Simulation summary

- monoclinic LiSrGdSe$_{3}$ (C2/m, #12), 155Gd Mössbauer parameters: r2SCAN+rVV10 isomer shift δ at the Gd site referred to a source embedded in SmPd$_{3}$ 0.51 mm/s, eQV_zz(Gd) -0.54 mm/s, gadolinium electric field gradient (V$_{zz}$) -1.23 ×10²¹ V/m², EFG asymmetry parameter η at the Gd site 0.60
- rhombohedral LiGdPo$_{2}$ (R-3m, #166), 155Gd Mössbauer parameters: r2SCAN+rVV10 isomer shift δ at the Gd site referred to a source embedded in SmPd$_{3}$ 0.53 mm/s, eQV_zz(Gd) -0.26 mm/s, gadolinium electric field gradient (V$_{zz}$) -0.60 ×10²¹ V/m², EFG asymmetry parameter η at the Gd site 0.13
- cubic GdVF$_{6}$ (Fm-3m, #225), 155Gd Mössbauer parameters: DFT (r2SCAN) isomer shift δ at the Gd site referred to a source embedded in SmPd$_{3}$ 0.61 mm/s, eQV_zz(Gd) 0.16 mm/s, gadolinium electric field gradient (V$_{zz}$) 0.36 ×10²¹ V/m², EFG asymmetry parameter η at the Gd site 0.00
- trigonal GdInI (P-3m1, #164), 155Gd Mössbauer parameters: r2SCAN+rVV10 isomer shift δ at the Gd site referred to a source embedded in SmPd$_{3}$ 0.65 mm/s, eQV_zz(Gd) 1.19 mm/s, gadolinium electric field gradient (V$_{zz}$) 2.70 ×10²¹ V/m², EFG asymmetry parameter η at the Gd site 0.07
- orthorhombic RbGd$_{2}$CuSeS$_{3}$ (Cmcm, #63), 155Gd Mössbauer parameters: DFT (r2SCAN) isomer shift δ at the Gd site referred to a source embedded in SmPd$_{3}$ 0.56 mm/s, eQV_zz(Gd) 1.39 mm/s, gadolinium electric field gradient (V$_{zz}$) 3.15 ×10²¹ V/m², EFG asymmetry parameter η at the Gd site 0.23
- orthorhombic CsGdHgSe$_{3}$ (Cmcm, #63), 155Gd Mössbauer parameters: r2SCAN+rVV10 isomer shift δ at the Gd site referred to a source embedded in SmPd$_{3}$ 0.55 mm/s, eQV_zz(Gd) 3.18 mm/s, gadolinium electric field gradient (V$_{zz}$) 7.23 ×10²¹ V/m², EFG asymmetry parameter η at the Gd site 0.17
- monoclinic Gd(TeO$_{3}$)F (P2$_{1}$/m, #11), 155Gd Mössbauer parameters: DFT (r2SCAN) isomer shift δ at the Gd site referred to a source embedded in SmPd$_{3}$ 0.56 mm/s, eQV_zz(Gd) 2.79 mm/s, gadolinium electric field gradient (V$_{zz}$) 6.35 ×10²¹ V/m², EFG asymmetry parameter η at the Gd site 0.49
- orthorhombic Gd$_{2}$FeCo$_{2}$ (Immm, #71), 155Gd Mössbauer parameters: DFT (r2SCAN) isomer shift δ at the Gd site referred to a source embedded in SmPd$_{3}$ 0.11 mm/s, eQV_zz(Gd) -6.06 mm/s, gadolinium electric field gradient (V$_{zz}$) -13.8 ×10²¹ V/m², EFG asymmetry parameter η at the Gd site 0.51
- Gd2YNiPt2Sn3 (Amm2), 155Gd Mössbauer spectrum: DFT (r2SCAN) isomer shift δ at the Gd site referred to a source embedded in SmPd$_{3}$ 0.39 mm/s, eQV_zz(Gd) 3.79 mm/s, gadolinium electric field gradient (V$_{zz}$) 8.61 ×10²¹ V/m², EFG asymmetry parameter η at the Gd site 0.35
- GdFe2AsN (Cmcm), 155Gd Mössbauer spectrum: DFT (r2SCAN) isomer shift δ at the Gd site referred to a source embedded in SmPd$_{3}$ 0.63 mm/s, eQV_zz(Gd) 4.61 mm/s, gadolinium electric field gradient (V$_{zz}$) 10.5 ×10²¹ V/m², EFG asymmetry parameter η at the Gd site 0.23
- monoclinic Li$_{4}$GdBiO$_{6}$ (C2, #5), 155Gd Mössbauer parameters: DFT (r2SCAN) isomer shift δ at the Gd site referred to a source embedded in SmPd$_{3}$ 0.43 mm/s, eQV_zz(Gd) 5.26 mm/s, gadolinium electric field gradient (V$_{zz}$) 11.9 ×10²¹ V/m², EFG asymmetry parameter η at the Gd site 0.26
- Gd3OsAl3Ge2 (P-62m), 155Gd Mössbauer spectrum: DFT (r2SCAN) isomer shift δ at the Gd site referred to a source embedded in SmPd$_{3}$ 0.38 mm/s, eQV_zz(Gd) 2.15 mm/s, gadolinium electric field gradient (V$_{zz}$) 4.88 ×10²¹ V/m², EFG asymmetry parameter η at the Gd site 0.22
- rhombohedral Ba$_{3}$GdInS$_{6}$ (R-3c, #167), 155Gd Mössbauer parameters: r2SCAN+rVV10 isomer shift δ at the Gd site referred to a source embedded in SmPd$_{3}$ 0.51 mm/s, eQV_zz(Gd) -6.11 mm/s, gadolinium electric field gradient (V$_{zz}$) -13.9 ×10²¹ V/m², EFG asymmetry parameter η at the Gd site 0.00
- hexagonal Gd$_{3}$Mn$_{2}$C$_{6}$ (P6$_{3}$/m, #176), 155Gd Mössbauer parameters: DFT (r2SCAN) isomer shift δ at the Gd site referred to a source embedded in SmPd$_{3}$ 0.53 mm/s, eQV_zz(Gd) 1.28 mm/s, gadolinium electric field gradient (V$_{zz}$) 2.91 ×10²¹ V/m², EFG asymmetry parameter η at the Gd site 0.35
- LaGdZn2As2O2 (P4mm), 155Gd Mössbauer spectrum: DFT (r2SCAN) isomer shift δ at the Gd site referred to a source embedded in SmPd$_{3}$ 0.55 mm/s, eQV_zz(Gd) 8.20 mm/s, gadolinium electric field gradient (V$_{zz}$) 18.6 ×10²¹ V/m², EFG asymmetry parameter η at the Gd site 0.00
- trigonal GdCrSeO$_{6}$ (P-31c, #163), 155Gd Mössbauer parameters: DFT (r2SCAN) isomer shift δ at the Gd site referred to a source embedded in SmPd$_{3}$ 0.55 mm/s, eQV_zz(Gd) -5.36 mm/s, gadolinium electric field gradient (V$_{zz}$) -12.2 ×10²¹ V/m², EFG asymmetry parameter η at the Gd site 0.00
- Ce8Gd2O19 (P-4m2), 155Gd Mössbauer spectrum: DFT (r2SCAN) isomer shift δ at the Gd site referred to a source embedded in SmPd$_{3}$ 0.46 mm/s, eQV_zz(Gd) -5.31 mm/s, gadolinium electric field gradient (V$_{zz}$) -12.1 ×10²¹ V/m², EFG asymmetry parameter η at the Gd site 0.37
- trigonal Rb$_{2}$GdYTe$_{4}$ (P-3m1, #164), 155Gd Mössbauer parameters: r2SCAN+rVV10 isomer shift δ at the Gd site referred to a source embedded in SmPd$_{3}$ 0.54 mm/s, eQV_zz(Gd) 0.21 mm/s, gadolinium electric field gradient (V$_{zz}$) 0.48 ×10²¹ V/m², EFG asymmetry parameter η at the Gd site 0.09
- rhombohedral GdBrF$_{2}$ (R-3m, #166), 155Gd Mössbauer parameters: r2SCAN+rVV10 isomer shift δ at the Gd site referred to a source embedded in SmPd$_{3}$ 0.63 mm/s, eQV_zz(Gd) 2.64 mm/s, gadolinium electric field gradient (V$_{zz}$) 6.00 ×10²¹ V/m², EFG asymmetry parameter η at the Gd site 0.00
- monoclinic Na$_{2}$Gd$_{2}$MgSi$_{4}$O$_{12}$F$_{2}$ (P2$_{1}$/c, #14), 155Gd Mössbauer parameters: DFT (r2SCAN) isomer shift δ at the Gd site referred to a source embedded in SmPd$_{3}$ 0.54 mm/s, eQV_zz(Gd) 7.49 mm/s, gadolinium electric field gradient (V$_{zz}$) 17.0 ×10²¹ V/m², EFG asymmetry parameter η at the Gd site 0.48
- Rb2LiGdBr6 (Fm-3m), 155Gd Mössbauer spectrum: r2SCAN+rVV10 isomer shift δ at the Gd site referred to a source embedded in SmPd$_{3}$ 0.51 mm/s, eQV_zz(Gd) 0.00 mm/s
- cubic Gd$_{3}$Sb$_{5}$O$_{12}$ (I-43m, #217), 155Gd Mössbauer parameters: DFT (r2SCAN) isomer shift δ at the Gd site referred to a source embedded in SmPd$_{3}$ 0.53 mm/s, eQV_zz(Gd) -10.75 mm/s, gadolinium electric field gradient (V$_{zz}$) -24.4 ×10²¹ V/m², EFG asymmetry parameter η at the Gd site 0.00
- orthorhombic CaGdGa$_{3}$O$_{7}$ (Cmm2, #35), 155Gd Mössbauer parameters: DFT (r2SCAN) isomer shift δ at the Gd site referred to a source embedded in SmPd$_{3}$ 0.58 mm/s, eQV_zz(Gd) -10.75 mm/s, gadolinium electric field gradient (V$_{zz}$) -24.4 ×10²¹ V/m², EFG asymmetry parameter η at the Gd site 0.02
- hexagonal Gd$_{3}$(SeO$_{3}$)$_{4}$F (P6$_{3}$mc, #186), 155Gd Mössbauer parameters: DFT (r2SCAN) isomer shift δ at the Gd site referred to a source embedded in SmPd$_{3}$ 0.60 mm/s, eQV_zz(Gd) -3.09 mm/s, gadolinium electric field gradient (V$_{zz}$) -7.01 ×10²¹ V/m², EFG asymmetry parameter η at the Gd site 0.67